Simulation summary

Task: estimate the DD-r2SCAN result for the As–As complex (As_N–As_N) in gallium(III) nitride (μ_tot(q = +1) = 1 μB, μ_tot(q = 0) = 0 μB).
Answer: transition level above valence band (+1/0) 1.43 eV and transition level below conduction band (+1/0) 2.26 eV

Q: What does DD-r2SCAN give for the C–Hf complex (C_N–Hf_Al) in aluminium nitride (energetically preferred configuration in each charge state) (remark: not checked against measurements)?
A: The transition level above valence band (+1/0) is 1.58 eV, the pressure coefficient of the transition level's height above the valence band (+1/0) is 2 meV/GPa and the pressure coefficient of the transition level's depth below the conduction band (+1/0) is 42 meV/GPa.

Q: What does r2SCAN+rVV10+SOC give for Re on In's site in free-standing monolayer InSe (remark: such values missed their lab check)?
A: The transition level above valence band (+2/+1) is -0.32 eV, the transition level below conduction band (+2/+1) is 2.37 eV, the transition level relative to the vacuum level (+2/+1) is -6.56 eV, the transition level above valence band (+1/0) is 0.61 eV, the transition level below conduction band (+1/0) is 1.44 eV and the transition level relative to the vacuum level (+1/0) is -5.63 eV.

Q: What does r2SCAN with HSE06 band edges + a polaron self-interaction correction give for Ca replacing In in InAl3P4 (P-43m, No. 215) (alloy with an ordered atomic arrangement) (remark: not converged with the cell's size; may be too deep; the host's gap may be too narrow; this method missed its lab check)?
A: The transition level above valence band (0/-1) is 0.57 eV and the transition level below conduction band (0/-1) is 1.83 eV.

Q: What does DFT (r2SCAN) give for Ti replacing Ga in gallium(III) antimonide (energetically preferred configuration in each charge state) (remark: not checked against measurements)?
A: The transition level above valence band (0/-1) is 0.40 eV, the pressure coefficient of the transition level's height above the valence band (0/-1) is 2 meV/GPa and the pressure coefficient of the transition level's depth below the conduction band (0/-1) is 139 meV/GPa.

Task: estimate the DFT (r2SCAN) result for the Si–H complex (Si_Al–H_i) in sapphire (aluminium oxide) (overall spin moment 1 μB when the defect charge is +1, 0 μB when it is 0, metastable arrangement when it is 0) (remark: one charge is never the lowest (negative U); this method missed its lab check).
Answer: transition level above valence band (+1/0) 3.75 eV and transition level below conduction band (+1/0) 3.40 eV

Q: What does dielectric-dependent range-separated hybrid r2SCAN give for Sb_B next to an adsorbed H atom in freestanding single-layer h-BN (remark: such values missed their lab check)?
A: The transition level above valence band (+1/0) is 2.76 eV, the transition level relative to the vacuum level (+1/0) is -5.09 eV, the transition level above valence band (0/-1) is 5.73 eV and the transition level relative to the vacuum level (0/-1) is -2.12 eV.

Task: estimate the DFT (r2SCAN) result for Mn replacing Hf in hafnon (hafnium orthosilicate) (μ_tot(q = -1) = 4 μB, μ_tot(q = -2) = 5 μB) (remark: this method missed its lab check).
Answer: transition level above valence band (-1/-2) 2.54 eV and transition level below conduction band (-1/-2) 3.45 eV

Task: estimate the hybrid DFT (HSE06) result for Ti replacing Y in C-type yttrium(III) oxide (energetically preferred configuration in each charge state) (remark: not checked against measurements).
Answer: transition level above valence band (0/-1) 5.28 eV, pressure coefficient of the transition level's height above the valence band (0/-1) 45 meV/GPa and pressure coefficient of the transition level's depth below the conduction band (0/-1) -16 meV/GPa

Q: What does G₀W₀@r2SCAN + r2SCAN relaxation energies give for Ru replacing Al in Ga3AlP4 (P-43m, No. 215) (alloy with an ordered atomic arrangement) (remark: less sure for a partly filled d or f shell; not converged with the cell's size; not checked against measurements)?
A: The transition level above valence band (+1/0) is 1.21 eV.

Q: What does G₀W₀@r2SCAN + r2SCAN relaxation energies give for Re on Al's site in ScAl7N8 (Cm) (an ordered alloy, on the 2a site with 4 N neighbours at a mean 1.91 Å) (remark: spin-orbit coupling matters here, and is left out; less sure for a partly filled d or f shell; a charge may not be stable; an unsure finite-size correction; the carriers may be the host's own; the host's gap may be too narrow; not converged with the cell's size; not checked against measurements)?
A: The transition level above valence band (+4/+3) is 0.33 eV.

Q: What does hybrid DFT (HSE06) give for the In–Te complex (In_Si–Te_Si) in elemental silicon (energetically preferred configuration in each charge state)?
A: The transition level above valence band (+1/0) is 1.06 eV, the pressure coefficient of the transition level's height above the valence band (+1/0) is -10 meV/GPa and the pressure coefficient of the transition level's depth below the conduction band (+1/0) is -8 meV/GPa.